- clean strained Si(001)-(2×1), ε∥ = +3.0%, neutral Bi atom on Si's site, in-plane supercell area 2.51 nm²: RPBE//r2SCAN+rVV10 (remark: r2SCAN+rVV10 missed its lab check; a bare dimer is flat rather than buckled in some state; a structure isn't fully relaxed; includes a rearrangement of the surface; on this stretched face a flat dimer may be lower; the reference has a trapped carrier, so it depends on that one's depth) segregation energy from the ninth atomic layer to the third atomic layer (under a dimer row) (negative if favourable) -0.11 eV
- bare (0001)-oriented rhenium surface, ordered monolayer of the carboxylic acid C9H18O2 (R-COOH → RCOO* + ½ H2, R = octyl), Γ = 4.36 molecules nm⁻², 2/cell: BEEF-vdW on rev-vdW-DF2 geometries (remark: this kind of calculation missed its lab check; such changes were mostly too negative) change in work function on coating -1.68 eV
- gaseous RuO2Br, name: bromodioxoruthenium: binary-encounter-Bethe (BEB) theory on G0W0 levels//ωB97X-D3(BJ) (remark: not checked against measurements) peak total electron-impact ionization cross section 11.6 Å², electron energy at the peak of the ionization cross section 81 eV
- TS2 for cleavage of the Si–O bond of the SiO2 model cluster SiF3-OSiH3 by HF in water, 2 further explicit waters, etchant at 1 mol/L, associative path; at this point: Si-O forms and H transfer: ωB97M-V/SMD//B3LYP-D4 Si-O Wiberg bond order (bond to the leaving group) 0.55, intrinsic atomic orbital charge on the central Si 2.02 e, intrinsic atomic orbital charge on the leaving O -0.97 e, Si-O Wiberg bond order (forming bond) 0.14
- encounter complex of Ru(CO)4 and HBr en route to the oxidative-addition product RuHBr(CO)4 in the gas phase, S = 0: ωB97X-D3(BJ) entropy at 298 K and 1 bar relative to the separated reactants -131.4 J/(mol K), total Hirshfeld charge on the first reactant's atoms -0.16 e
- Ru substituting for Si at the Σ5 (310)[001] symmetric tilt grain boundary in fluorite CoSi2, one solute atom per 0.89 nm²: DFT-PBEsol (remark: not checked against measurements; the fracture surfaces are metastable) Rice-Wang change in the work of separation per solute atom (negative if embrittling) (solute left where the cleavage finds it) 0.45 eV
- β-ZrF4(100) with one added ZrF4 unit, reaction Zr* + 4 F* + 4 CF3COOH(g) → Zr(CF3COO)4(g) + 4 HF(g) at the added Zr atom (originally bonded to 6 F), 1.54 nm² cell: r2SCAN+rVV10 (remark: this method missed its lab check on which materials etch) overall reaction energy per atom removed 2.79 eV
- bare (10-10)-oriented GaN surface, ordered monolayer of the carboxylic acid C12H24O3 (R-COOH → RCOO* + H*, R = 11-hydroxyundecyl, H* on a surface anion), Γ = 4.06 molecules nm⁻², 2/cell: rev-vdW-DF2 (remark: this kind of calculation missed its lab check; such changes were mostly too negative) change in work function on coating (the step in the vacuum level, with no band bending) -0.24 eV
- carbon (C) (space group Fd-3m), argon interstitial, neutral defects at 1e20 cm⁻³: HSE06 (partly with r2SCAN force constants) + T-matrix and Boltzmann transport (remark: the same calculation in r2SCAN missed its lab check; from a small supercell, whose images affect the defect strongly) mean phonon-defect scattering rate from the force-constant change alone (4 THz) 0.098 ns⁻¹, mean phonon-defect scattering rate from the force-constant change alone (6 THz) 0.55 ns⁻¹, mean phonon-defect scattering rate from the force-constant change alone (8 THz) 2.7 ns⁻¹, mean phonon-defect scattering rate from the force-constant change alone (12 THz) 22 ns⁻¹, mean phonon-defect scattering rate from the force-constant change alone (16 THz) 89 ns⁻¹, mean phonon-defect scattering rate from the force-constant change alone (24 THz) 130 ns⁻¹
- Ag substituting for Cu at the Al-terminated θ-CuAl2(001)/bilayer graphene coincidence interface, 1 solute per 1.08 nm², 3:20 surface-cell coincidence, twist 15°, graphene strain 3.5% and -0.4%: rev-vdW-DF2 (remark: not checked against measurements; an idealized interface, with no sites tried inside the graphene) segregation energy from a substitutional site in bulk CuAl2 (negative if bound) (most stable site) -0.34 eV
- rutile tin dioxide, molybdenum at the tin position, net magnetization 1 μB (q = +1), 2 μB (q = 0): HSE06 + one-dimensional multiphonon theory (remark: other routes probably dominate; depends on where the coupling is taken; such values missed their lab check badly, and real capture can be far faster) direct multiphonon capture cross-section at 300 K (hole capture at charge 0) 4.8e-23 cm², direct multiphonon capture cross-section at 150 K (hole capture at charge 0) 2e-23 cm², direct multiphonon capture cross-section at 450 K (hole capture at charge 0) 2.6e-22 cm², direct multiphonon capture coefficient at 300 K (hole capture at charge 0) 4.8e-16 cm³/s, activation energy of the capture cross-section near 300 K (hole capture at charge 0) 0.08 eV
- bare Ru(0001), band of the rock of CH3 bonded to C (mixed with the twist of CH2 bonded to C and Zn; the highest in wavenumber of 4 such; one mode per cell) at the reacting site after the step ZnEt2 → ZnEt* + Et*, 1.0 nm² cell: DFT-PBEsol (remark: not checked against measurements; the product may have lower forms) infrared intensity (per cell, field normal to the surface) 0.0 km/mol
- hexagonal lanthanum oxide (space group P-3m1), silicon at the lanthanum position next to fluorine at the oxygen position, charge +2, on the O site with 6 La at 2.73 Å, atom: F with 5 La at 2.55 to 2.87 Å and 6 O at 2.94 to 3.23 Å, part of the defect: r2SCAN ΔSCF (remark: such values missed their lab check, which had only other elements) core-level F 1s binding-energy shift (relative to F on O's site at charge +1) -0.27 eV, initial-state part of the F 1s shift (relative to F on O's site at charge +1) -0.31 eV, final-state (screening) part of the F 1s shift (relative to F on O's site at charge +1) 0.04 eV
- antipolar Pbca ZrO2 co-doped with 3.12% Y and 3.12% Gd on the cation sublattice and charge-compensated by 1.56% vacancies on the O sublattice, 0 GPa, Zr30YGdO63 quasirandom supercell, single configuration: r2SCAN+rVV10 mean Bader charge of Y 2.25 e, mean Bader charge of Zr 2.69 e, mean Bader charge of Gd 2.18 e, mean Bader charge of O -1.35 e
- alpha-alumina, hafnium at the aluminum position next to fluorine at the oxygen position, charge +1, spin 1/2, about C1 symmetry, nucleus: Al with 5 O at 1.77 to 2.03 Å, 2.8 Å from the atom with the most spin: PBEsol on HSE06 geometries (remark: the isotropic part lacks core polarization) isotropic ²⁷Al hyperfine coupling a 200 MHz, axial ²⁷Al hyperfine coupling b (A∥ = a + 2b) 15.0 MHz
- amorphous In-Ga mixed oxide with a molar In-to-Ga ratio of 1:1, O atom (of those within 4 Å) whose 1s level changes most at interstitial H (charge -1): HSE06 ΔSCF on r2SCAN geometries (remark: not checked against measurements; a learned potential made the glass; some sites include a lasting rearrangement of the glass; most sites probably have a lower form) scatter (1σ) of the core-level O 1s binding-energy shift (over 32 sites) 0.39 eV